{"formula": "Sr₂AlGeAs", "sg": "P1̄, #2", "case": "neutral Ge on the Al site (GeAl), 30-atom cell, μi = μi(pure element)", "xc": "PET-MAD-S 1.6 (machine-learned potential)", "formation energy [eV]": 0.40}
{"formula": "ScBi2S4Br", "sg": "C2/m", "case": "neutral Bi vacancy, 48-atom cell, from the pure elements", "xc": "OFR2", "remark": "doubtful: it includes the strain energy of another functional's geometry", "formation energy [eV]": 4.25}